Relaxed structures from a DFT study of one N2 molecule on free-standing monolayer h-BN with a 13-atom hole (the three rings about one B) whose 9 rim atoms each carry one H

They can include metastable forms, forms that only their symmetry keeps from distorting, and reference structures, such as a clean host or a free molecule. Many lattices were held, and may come from another functional. Learned potentials proposed many of the starting structures, and made any amorphous part.

A sheet (41 B, 9 H and 44 N atoms), relaxed in r2SCAN+rVV10:
94
Lattice="14.9898 8.6544 0 -14.9898 8.6544 0 0 0 14" pbc="T T F"
H -12.227 10.243 6.129
H 1.254 2.659 6.214
H -1.251 2.65 6.341
N 1.248 3.663 6.288
B -11.2 10.839 6.279
N 3.761 3.608 6.351
N -1.246 3.656 6.392
B 0.001 4.345 6.379
B 2.501 4.333 6.356
N -11.197 7.902 6.414
H -12.069 8.406 6.388
B -9.988 8.65 6.42
N -9.984 10.103 6.381
B -2.495 4.324 6.524
B 5.006 4.333 6.476
N 0.001 5.785 6.479
N 2.503 5.775 6.459
N 5 5.771 6.547
B -11.228 6.482 6.505
B -8.737 6.487 6.543
B 1.252 6.496 6.507
B 3.749 6.492 6.534
N -8.737 7.931 6.492
B -7.491 8.651 6.544
B -8.733 10.82 6.49
N -8.739 12.261 6.529
H 1.67 14.903 6.534
N -3.75 3.596 6.618
B -4.999 4.326 6.635
N -9.978 5.76 6.555
N -7.489 5.766 6.591
N -4.995 5.766 6.608
N -2.498 5.769 6.566
B -6.243 6.488 6.596
B -3.745 6.488 6.608
B -1.249 6.494 6.557
B 6.246 6.49 6.645
N -6.243 7.93 6.591
N -3.746 7.93 6.646
N -1.249 7.934 6.633
N 1.251 7.936 6.594
N 3.749 7.933 6.603
B -4.995 8.651 6.642
B 2.5 8.654 6.622
N -7.49 10.095 6.558
B -7.494 12.98 6.65
B 5.001 12.978 6.622
B 7.496 12.979 6.641
N 2.543 14.401 6.558
N 7.49 5.766 6.702
N 6.245 7.932 6.683
B -2.498 8.652 6.68
B 0.001 8.652 6.651
B 4.997 8.653 6.655
B 7.494 8.651 6.748
N -4.996 10.093 6.69
N 0 10.094 6.729
N 2.499 10.095 6.671
N 4.997 10.095 6.678
N 7.494 10.095 6.736
H 12.253 10.229 6.74
B -6.245 10.814 6.654
B 1.25 10.811 6.716
B 3.749 10.818 6.672
B 6.246 10.815 6.691
B 8.74 10.817 6.742
B 11.216 10.829 6.725
N -6.249 12.254 6.711
N 1.243 12.257 6.745
N 3.749 12.257 6.657
N 6.249 12.256 6.655
N 8.746 12.257 6.677
B 2.499 12.983 6.656
B 8.736 6.485 6.814
N 8.737 7.93 6.825
N -2.499 10.091 6.758
N 9.994 10.099 6.812
B -3.749 10.813 6.771
B -1.251 10.808 6.795
B -5.004 12.973 6.829
B 9.989 8.648 6.909
N -3.753 12.251 6.861
N -1.246 12.252 6.898
B 0 12.945 6.864
H 0.004 14.141 6.935
N -5.017 14.41 6.898
B 11.217 6.475 7.039
B -2.506 12.975 6.963
N 11.186 7.899 7.076
N -2.558 14.389 7.108
H 12.054 8.402 7.166
H -1.688 14.889 7.188
N -14.428 8.714 7.501
N 14.52 8.637 7.871

A sheet (41 B, 9 H and 44 N atoms), relaxed in r2SCAN+rVV10:
94
Lattice="14.9898 8.6544 0 -14.9898 8.6544 0 0 0 14" pbc="T T F"
N 0.182 0.236 6.065
N -0.316 16.974 6.862
H 1.254 2.666 7.007
H -1.251 2.661 7.075
N -1.247 3.666 7.135
N 1.25 3.67 7.088
B 2.5 4.335 7.216
B 0.002 4.352 7.158
H -12.244 10.236 7.224
B 3.78 2.181 7.296
N 3.757 3.606 7.273
B -2.495 4.331 7.284
N 0.002 5.791 7.282
N 2.503 5.777 7.309
B 1.252 6.499 7.34
H -2.735 1.578 7.434
N -3.75 3.601 7.373
N 6.248 3.607 7.444
B -4.998 4.329 7.433
B 5.004 4.332 7.375
N -4.995 5.77 7.438
N -2.499 5.774 7.356
N 5 5.772 7.409
B -3.745 6.491 7.429
B -1.249 6.498 7.363
B 3.75 6.494 7.392
N 1.252 7.938 7.445
N -9.992 10.103 7.406
B -8.737 10.82 7.449
B -3.772 2.178 7.453
N -6.243 3.605 7.487
B -7.493 4.326 7.508
B 7.496 4.327 7.526
N -7.489 5.767 7.494
N 7.492 5.768 7.544
B -8.739 6.488 7.515
B -6.243 6.49 7.474
B 6.247 6.491 7.489
N -8.741 7.933 7.489
N -6.244 7.932 7.492
N -3.747 7.932 7.491
N -1.249 7.937 7.465
N 3.75 7.934 7.461
N 6.248 7.933 7.515
B -9.993 8.652 7.48
B -7.494 8.653 7.491
B -4.996 8.653 7.519
B -2.498 8.653 7.523
B 0.001 8.653 7.504
B 2.501 8.655 7.49
B 4.999 8.654 7.506
N -7.493 10.096 7.499
N 4.999 10.095 7.543
N 7.497 10.096 7.547
B 6.248 10.816 7.544
B 8.743 10.819 7.529
N 6.251 12.256 7.542
N -9.979 5.761 7.561
B -11.228 6.483 7.598
B 8.74 6.487 7.621
N -11.201 7.905 7.552
N 8.743 7.932 7.609
H -12.071 8.413 7.562
B 7.497 8.652 7.555
N -4.997 10.094 7.573
N -2.499 10.092 7.615
N 0.001 10.092 7.609
N 2.501 10.094 7.568
N 9.998 10.101 7.555
B -6.245 10.815 7.553
B -3.749 10.815 7.634
B 1.252 10.808 7.631
B 3.751 10.816 7.576
N -6.249 12.256 7.585
N 3.751 12.256 7.612
B 5.002 12.977 7.573
N 9.978 5.759 7.701
B 9.996 8.651 7.653
B -1.25 10.807 7.667
N -3.751 12.253 7.709
N 1.246 12.251 7.714
B -5.002 12.975 7.67
B 2.503 12.98 7.672
N 2.546 14.401 7.673
H 1.672 14.901 7.715
B 11.225 6.48 7.797
N 11.198 7.904 7.789
H 12.07 8.406 7.842
N -1.245 12.249 7.776
B 0.001 12.939 7.807
B -2.503 12.977 7.795
H 0.003 14.131 7.913
N -2.55 14.396 7.876
H -1.68 14.9 7.935
